crystal; symmetry; case; theory; remark; net spin moment [μB per atom]
Mn2FePd6; Fmmm; -; DFT-r2SCAN; not the ground state; 1.48
MnFe2Al4; R-3m; at 5 GPa; PBEsol+SOC; doubtful; 0.00
L12 TiCo3; Pm-3m; -1.5% [111] uniaxial strain; DFT (LDA); -; 0.00
Mn3Co4Ga; P4/mmm; -; DFT-r2SCAN; -; 1.61
Fe10CoNi; P-1; -; DFT-PBEsol; -; 2.23
Eu4Sb2O; I4/mmm; -; HSEsol; -; 4.00
GdGa2; P6/mmm; +2% [1-100] uniaxial strain; DFT-PBEsol; -; 2.39
Fe5CoNi; R3m; -; TM; -; 1.10
Sc2Mn3Fe; P63/mmc; -; DFT-HSE06; -; 2.18
Pu2Co; P-62m; +3.6% equibiaxial strain in (0001); DFT-r2SCAN; doubtful: it relaxed to a cell whose proportions differ from the given one's by over 8%; 3.57
Ni2AgCu5; C2/m; -; DFT-r2SCAN; -; 0.10
Co2HfZr2S8; C2/m; on the lattice of Mn2HfZr2S8; DFT-r2SCAN; doubtful: the cell isn't fully relaxed; 0.46
MnFeNi4; Pmmm; -; DFT-PBEsol; -; 0.96
Fe7Al2; P-3m1; at a pressure of 10 GPa; DFT-PBEsol; -; 1.41
KTlMnSnI6; R3; -; LAK; -; 0.50
BaRuSbO6; P312; -; DFT-PBEsol; -; 0.33
CrFe3Te4; P-43m; -3% equibiaxial strain in (001); DFT-r2SCAN; -; 1.37
TaV2MoO6; R3; under biaxial strain of +1.6% in the (0001) plane, other dimensions fixed; PBEsol+U; doubtful: the cells may differ in a second way, such as a distortion that only some of them made, so their differences needn't come from the stated change; 0.50
Co2CuAl4; C2/m; -; r2SCAN+rVV10; -; 0.32
FeCo3Pt; P21/m; -0.75% equibiaxial strain in (001); DFT-r2SCAN; -; 1.73
IrTl2BiO8; Cmmm; -; rSCAN; -; 0.16
Co4Pd3Ni3; P3m1; -2% [11-20] uniaxial strain; HISS; -; 1.06
NiTaF6; I4/mmm; -; DFT-r2SCAN; -; 0.12
Co2AgCu3; P4/mmm; -; DFT-r2SCAN; -; 0.62
Sc2FeCo3; R-3m; -; TM; -; 0.78
Co2Pt3Ni2; Cm; -; DFT-PBEsol; -; 0.83
Y8Fe; P-62m; -; PBEsol+SOC; -; 0.13
Cs2NaFeBr6; Fm-3m; -; vdW-DF2; not the ground state; 0.50
Co4NiVS8; R3m; -; r2SCAN+rVV10; -; 0.21
Sc2Ti2CdSb; I4mm; -; r2SCAN+rVV10; -; 0.62
Sc5MnPd4; P4/mmm; spins alternating (110) planes; PBEsol+SOC; -; 0.00
Co2Ge; P-62m; -; r2SCAN+rVV10; -; 0.80